Computed values

[DFT-r2SCAN] La3Ni9Si2 [No. 71]: width of the photon-energy range with hyperbolic dispersion = 0.00 eV, average interband dielectric loss factor ε″ over the 800–2500 nm band = 43
[DFT-r2SCAN] Mg9In2Sn [P4/mmm]: width of the photon-energy range with hyperbolic dispersion = 0.00 eV, average interband dielectric loss factor ε″ over the 800–2500 nm band = 37
[DFT-r2SCAN] BaPdAgGe2 [No. 119]: width of the photon-energy range with hyperbolic dispersion = 0.00 eV, average interband dielectric loss factor ε″ over the 800–2500 nm band = 17
[DFT-r2SCAN] ScMg2Au4Al [No. 166]: width of the photon-energy range with hyperbolic dispersion = 0.00 eV, average interband dielectric loss factor ε″ over the 800–2500 nm band = 51